crystal; symmetry; system; theory; valence band maximum below the vacuum level [eV]
KSrVO4; Pnma; (101) surface; r2SCAN+rVV10; 5.3